Calculated properties

methyl-terminated OSG (SiCOH) with Me/Si = 1.0 (Si<sub>22</sub>C<sub>22</sub>O<sub>33</sub>H<sub>66</sub> cell), reaction Si-CH3 + H2 → Si-H + CH4 of one molecule with one Si-CH3 bond, a single 1.85 Å bond, picked for its low product energy, between the attacked Si (bound to 3 O, 1 C) and the leaving C (bound to 3 H, 1 Si, angles to the bond 110°, 110°, 113°) / r2SCAN+rVV10 (remark: the glass is a bond-switching model) / zero-point contribution to the precursor-state energy (referenced to the gas-phase molecule and pristine glass) 0.09 eV / ΔZPE of reaction (free gas + empty glass → reacted glass + gas-phase by-product) 0.18 eV
amorphous SiBCN with 8% H (modelled as Si28B24N54C8H10), reaction Si-C + NH3 → Si-NH2 + H-C of one molecule with one Si-C bond, at one 1.81 Å bond picked as typical, with the attacked Si bonded to 2 N and 2 C, and the leaving C to 2 B and 2 Si at angles of 81°, 104° and 132° to the bond / r2SCAN+rVV10 (remark: the glass is a bond-switching model; this glass's gap and easiest reactions may be those of defects) / zero-point contribution to the precursor-state energy (referenced to the gas-phase molecule and pristine glass) 0.06 eV
glassy Si<sub>4</sub>O<sub>5</sub>N<sub>2</sub>, reaction Si-N + HF → Si-F + H-N of one molecule with one Si-N bond, cleavage of one typical 1.71 Å bond between the attacked Si (bonded to 1 O, 3 N) and N (bonded to 3 Si, at 113° and 119° to the cleaved bond) / r2SCAN+rVV10 (remark: a learned potential made the glass) / zero-point contribution to the precursor-state energy (referenced to the gas-phase molecule and pristine glass) 0.07 eV
hydrogenated amorphous silicon carbonitride (SiCN:H) with 39% H (modelled as Si36N22C28H54), reaction Si-H + NH3 → Si-NH2 + H2 of one molecule with one Si-H bond, at one 1.5 Å bond picked for a low transition state, with the attacked Si bonded to 2 H, 1 N and 1 C, and the leaving H to 1 Si / r2SCAN+rVV10 (remark: the glass is a bond-switching model) / zero-point contribution to the precursor-state energy (referenced to the gas-phase molecule and pristine glass) 0.04 eV / ΔZPE of reaction (free gas + empty glass → reacted glass + gas-phase by-product) -0.17 eV
glassy Hf<sub>2</sub>Si<sub>2</sub>O<sub>5</sub>N<sub>2</sub>, reaction Hf-N + NH3 → Hf-NH2 + H-N of one molecule with one Hf-N bond, at one Hf–N bond taken as typical, 2 Å long and at 100° and 139° to the leaving atom's other bonds, attacked Hf coordinated to 5 O and 1 N, leaving N to 2 Si and 1 Hf / r2SCAN+rVV10 (remark: a learned potential made the glass; other bonds change too) / zero-point contribution to the precursor-state energy (referenced to the gas-phase molecule and pristine glass) 0.17 eV
a-SiOCN (11 at.% H, Si<sub>40</sub>O<sub>40</sub>N<sub>18</sub>C<sub>10</sub>H<sub>14</sub> supercell), reaction Si-C + HF → Si-F + H-C of one molecule with one Si-C bond, a single 1.98 Å bond, picked for its low product energy, between the attacked Si (bound to 3 O, 1 C) and the leaving C (bound to 2 H, 2 Si, angles to the bond 101°, 102°, 140°) / r2SCAN+rVV10 (remark: the glass is a bond-switching model) / zero-point contribution to the precursor-state energy (referenced to the gas-phase molecule and pristine glass) 0.07 eV / zero-point energy (ZPE) contribution to the transition state energy, referenced to the isolated molecule and the empty glass -0.02 eV / ZPE correction to the reaction energy (from the gas-phase molecule and pristine glass) 0.13 eV
fluorinated silicate glass (SiOF) containing 7 at.% F (Si<sub>36</sub>F<sub>8</sub>O<sub>68</sub> cell), reaction Si-F + NH3 → Si-NH2 + HF of one molecule with one Si-F bond, single representative bond, r = 1.58 Å, attacked Si: r(Si-F) = 1.58 Å, r(Si-O) = 1.60/1.61/1.61 Å, leaving F: bound to 1 Si / r2SCAN+rVV10 (remark: the glass is a bond-switching model) / zero-point contribution to the precursor-state energy (referenced to the gas-phase molecule and pristine glass) 0.07 eV / zero-point energy (ZPE) contribution to the transition state energy, referenced to the isolated molecule and the empty glass 0.01 eV / ΔZPE of reaction (free gas + empty glass → reacted glass + gas-phase by-product) -0.05 eV
porous OSG (SiCOH) with CH3/Si = 2/3 (Si<sub>27</sub>C<sub>18</sub>O<sub>45</sub>H<sub>54</sub> cell), reaction Si-O + NH3 → Si-NH2 + H-O of one molecule with one Si-O bond, single typical site: bond length 1.63 Å, Si under attack with 4 O neighbors, departing O with 2 Si neighbors and a bond angle of 137° / r2SCAN+rVV10 (remark: the glass is a bond-switching model) / zero-point contribution to the precursor-state energy (referenced to the gas-phase molecule and pristine glass) 0.11 eV / ZPE correction to the reaction energy (from the gas-phase molecule and pristine glass) 0.08 eV